DFT results

formula  case  theory  remark  initial-state O 1s binding-energy shift (relative to its element's mean in the defect-free film) [eV]  initial-state O 1s binding-energy shift (relative to the same atom without the defect) [eV]
amorphous InGaZnO4 (a-InGaZnO4)  O atom (bonded to 2 In and 1 Ga; 2.87 Å from the defect) at an O vacancy holding one H (charge -1; as H on metal; the missing O was bonded to 1 In and 3 Ga; nearest metals Ga at 2.0 Å, Ga at 2.2 Å, Ga at 2.5 Å, In at 2.5 Å and In at 2.9 Å)  r2SCAN  not checked against measurements; a learned potential made the glass; metals trap two of the electrons, and in HSE06 such forms are almost never as stable as charge +1; without the cell's charged background, about 0.2 eV higher per unit of positive charge; with the core hole its sign may differ  -0.28  -0.12